We ran PET-OMat-S (machine-learned potential) on ordered Ta0.75Nb0.25C in C2/m and found that its atomic volume is 11 Å^3/atom.
When Pb2Bi in P6/mmm is calculated with GGA-PBE, the atomic volume is 32 Å^3/atom.
When ordered Al0.5Ga0.5Bi in P-4m2 is calculated with MACE-MPA-0 (machine-learned potential) (remark: doubtful: it relaxed to a cell whose proportions differ from the given one's by over 8%), the atomic volume is 31 Å^3/atom.
When La4O3S3 in P2/m (P = 3 GPa) is calculated with GGA-PBEsol, the atomic volume is 20 Å^3/atom.
When B2 CoAl is calculated with GGA-PBEsol, the atomic volume is 11 Å^3/atom.
When Co5Pd in R32 is calculated with SevenNet-0 (machine-learned potential), the atomic volume is 12 Å^3/atom.
When HfTa3Si8 in Amm2 is calculated with GGA-PBE, the atomic volume is 15 Å^3/atom.
We ran GGA-PBEsol on Ge2Sb2Se2Te3 in Cm ((001) biaxial strain, ε = -2.4%) and found that its atomic volume is 27 Å^3/atom.
We ran GGA-PBEsol on LaAgPb5 in P4/mmm ((001) biaxial strain, ε = -0.75%) and found that its atomic volume is 29 Å^3/atom.
We ran PET-OMat-S (machine-learned potential) on NiReS4 in P2/m (remark: doubtful: it relaxed to a cell whose proportions differ from the given one's by over 8%) and found that its atomic volume is 16 Å^3/atom.
When ordered Ge0.7Si0.3 in R3m ((11-20) biaxial strain, ε = -0.5%) is calculated with GGA-PBE, the atomic volume is 22 Å^3/atom.
When IrPt7Si8 in Pm is calculated with MACE-MPA-0 (machine-learned potential), the atomic volume is 15 Å^3/atom.
When BiSc2F9 in Cmmm is calculated with GGA-PBEsol, the atomic volume is 19 Å^3/atom.
When ordered Sn0.2Ge0.1Si0.7 in Cm ((010) biaxial strain, ε = +2%) is calculated with GFN1-xTB (tight binding), the atomic volume is 24 Å^3/atom.
When SrCuNiAs2 in I-4m2 (+1.5% uniaxial deformation along [100]) is calculated with GGA-PBEsol, the atomic volume is 18 Å^3/atom.
When Ag2PbSnTe4 in I-4 ((001) biaxial strain, ε = +0.8%) is calculated with PET-OMAD-S (machine-learned potential), the atomic volume is 36 Å^3/atom.